Crystal & Space group & System & Theory & Remark & Result \\
\hline
Ru(0001) (clean surface) & - & surface Ru atom (bonded to H and 9 Ru; level with the adsorbate-free surface's top heavy atom) beside the adsorbed product of the step SiMe3(NMe2) → SiMe3* + NMe2*, at a coverage of 0.99/nm² & r²SCAN on r²SCAN+rVV10 geometries & the product may have lower forms & ground-state Bader charge of Ru 0.00 e; final-state Bader charge of Ru, including the core-hole charge -0.27 e \\
N2TaTi & I4_1/amd, #141 & Ru_i migration, chemically ordered alloy & r²SCAN & - & Q_Bader(Ru), lowest-energy state -0.13 e; μ(Ru) in the lowest-energy state 0.0 Bohr magnetons; ΔV_rel (ground state) 24.3 Å3; shortest Ru–N interatomic distance in the most stable configuration 2.00 Å; shortest Ru–Ti interatomic distance in the most stable configuration 2.17 Å \\
WC & P-6m2 & Ru migration by the vacancy mechanism, on W's site, paired with a vacancy of W & r²SCAN & - & Bader charge on Ru at the saddle point 0.72 e; transition-state ruthenium magnetic moment 0.0 Bohr magnetons; relaxation volume at the saddle point -0.1 Å3; minimum Ru-C distance at the transition state 1.90 Å \\
CZr & Fm-3m, #225 & ruthenium atom occupying a zirconium lattice site (RuZr) & r²SCAN & - & Bader charge on Ru 0.71 e; μ(Ru) 0.8 Bohr magnetons; defect relaxation volume -6.9 Å3; minimum Ru-C distance 2.33 Å \\